Simulation summary

tetragonal bismuth oxytelluride (#139)
functional: r2SCAN+rVV10
calculated density: 9.58 g/cc
decomposition energy (negative if stable): -32 meV per atom
cohesive energy: 3.68 eV/atom

orthorhombic Sr3PtPb (#62)
functional: r2SCAN
calculated density: 6.00 g/cc
decomposition energy (negative if stable): 42 meV per atom
cohesive energy: 3.53 eV/atom
DOS(EF): 0.04 per eV per atom

monoclinic Rb4RaPu3O12 (#8)
functional: r2SCAN+rVV10
calculated density: 6.55 g/cc
decomposition energy (negative if stable): 50 meV per atom
cohesive energy: 5.12 eV/atom

rhombohedral rubidium hexafluorobismuthate (#148)
functional: PBE
calculated density: 4.42 g/cc
decomposition energy (negative if stable): -203 meV per atom
cohesive energy: 3.50 eV/atom

triclinic PI3Cl6 (#1)
functional: r2SCAN+D4
calculated density: 2.98 g/cc
decomposition energy (negative if stable): 44 meV per atom

rhombohedral calcium zirconium borate (#148)
functional: r2SCAN+U
calculated density: 3.64 g/cc
decomposition energy (negative if stable): 9 meV per atom

xenotime-type scandium arsenate
functional: r2SCAN+D4
calculated density: 4.45 g/cc

rhombohedral NiIr3AlSi3 (#146)
functional: r2SCAN
calculated density: 11.95 g/cc
decomposition energy (negative if stable): 75 meV per atom
cohesive energy: 6.14 eV/atom
DOS(EF): 0.07 per eV per atom

BAsO3 (R3c)
functional: r2SCAN+rVV10
calculated density: 3.44 g/cc
decomposition energy (negative if stable): 78 meV per atom
cohesive energy: 5.44 eV/atom

rhombohedral K2Ni3F12 (#166)
functional: r2SCAN+U
calculated density: 3.44 g/cc
decomposition energy (negative if stable): 52 meV per atom

FeTiO3 (Cm)
functional: r2SCAN+U
calculated density: 4.80 g/cc
decomposition energy (negative if stable): 86 meV per atom
expt.: FeTiO3 (ilmenite, R-3): density 4.7 g/cm³ (specific gravity)

Th2Ni17-type Y2Co17
functional: r2SCAN
calculated density: 8.22 g/cc
decomposition energy (negative if stable): -3 meV per atom
cohesive energy: 4.73 eV/atom
DOS(EF): 0.89 per eV per atom
expt.: density 8.003 g/cm³ (Th2Ni17 type, X-ray density)

tetragonal EuRe4B4 (#94)
functional: r2SCAN
calculated density: 13.40 g/cc
decomposition energy (negative if stable): -6 meV per atom
cohesive energy: 6.69 eV/atom
DOS(EF): 0.56 per eV per atom

orthorhombic ScPd (#62)
functional: r2SCAN
calculated density: 6.80 g/cc
decomposition energy (negative if stable): 22 meV per atom
cohesive energy: 4.95 eV/atom
DOS(EF): 0.57 per eV per atom

orthorhombic WNi2B2 (#65)
functional: r2SCAN
calculated density: 11.35 g/cc
decomposition energy (negative if stable): 278 meV per atom
cohesive energy: 6.02 eV/atom
DOS(EF): 0.31 per eV per atom

monoclinic KBiO2 (#15)
functional: r2SCAN+rVV10
calculated density: 6.31 g/cc
decomposition energy (negative if stable): -58 meV per atom
cohesive energy: 3.84 eV/atom

tetragonal Tl2Cu2ZrS4 (#132)
functional: r2SCAN+rVV10
calculated density: 6.17 g/cc
decomposition energy (negative if stable): 93 meV per atom
cohesive energy: 4.29 eV/atom

hexagonal CeRu3Si2 (#191)
functional: r2SCAN
calculated density: 8.56 g/cc
decomposition energy (negative if stable): 96 meV per atom
cohesive energy: 6.06 eV/atom
DOS(EF): 0.78 per eV per atom

hexagonal V2Pt (#194)
functional: PBE
calculated density: 11.31 g/cc
decomposition energy (negative if stable): 190 meV per atom
cohesive energy: 5.72 eV/atom
DOS(EF): 1.04 per eV per atom

orthorhombic palladium dioxide (#58), non-spin-polarized
functional: r2SCAN
calculated density: 7.33 g/cc
cohesive energy: 3.71 eV/atom
expt.: PdO2 (rutile, P42/mnm): density 7.44 g/cm³ (powder, pycnometric)

K3Fe2S4 (P-1)
functional: r2SCAN
calculated density: 2.40 g/cc
decomposition energy (negative if stable): 40 meV per atom
cohesive energy: 3.72 eV/atom

monoclinic Ru2AsP3 (#6)
functional: r2SCAN
calculated density: 6.76 g/cc
decomposition energy (negative if stable): 14 meV per atom
cohesive energy: 4.89 eV/atom

cubic ZrAuIn (#216)
functional: r2SCAN
calculated density: 9.89 g/cc
decomposition energy (negative if stable): -76 meV per atom
cohesive energy: 4.45 eV/atom

tetragonal Hf2W2Re2Os (#139), non-spin-polarized
functional: r2SCAN
calculated density: 18.50 g/cc
cohesive energy: 7.77 eV/atom
DOS(EF): 0.46 per eV per atom